Computed values

[PBEsol] rubidium thallium telluride (RbTlTe) [Pnma], neutral Tl-on-Rb antisite, pure-element reservoirs, 24-atom supercell: defect formation energy = 1.4 eV
[r2SCAN] AlB2-type titanium diboride [P6/mmm], (11-20) surface plane, film 6.0 angstroms in thickness: density of states within about 0.2 eV of the Fermi level = 0.403 states/eV per atom
[RPBE] Hf2RuNi [P4/mmm], (110) surface, 9.1 Å film (remark: doubtful: it includes the strain energy of another functional's geometry): surface energy = 1.6 J/m²
[PBEsol] iridium platinum silicide (IrPtSi2) [Cm], neutral vacant Pt site (site 3 of 3), pure-element reservoirs, 32-atom supercell: defect formation energy = 2.4 eV
[PBE] tetragonal zirconium oxysulfide, neutral vacant Zr site, pure-element reservoirs, 24-atom supercell: defect formation energy = 10.0 eV
[r2SCAN] tetragonal CaTiO3 [I4/mcm]: lattice constant a = 5.372 Å, lattice constant c = 7.794 Å, density = 4.014 g/cm³, mean distance to the nearest neighbour = 2.046 Å, mean distance from Ca to its 8 nearest neighbours = 2.560 Å [experiment: a = 5.498, c = 7.783 Å (tetragonal, high-temperature phase, between 1498 and 1634 K); CaTiO3 (perovskite, Pnma): density = 4.01 g/cm³ (specific gravity)]
[PBEsol] pyrolusite (manganese dioxide), (001) surface plane, film 7.1 angstroms in thickness (remark: not the ground state): calculated band gap = 0.0 eV [experiment: bulk MnO2 (β, P42/mnm): band gap = 0.26 eV]
[PBEsol] zirconium nitride (Zr2N) [P42/mnm], (100) surface plane, film 10.7 angstroms in thickness: surface energy = 2.6 J/m²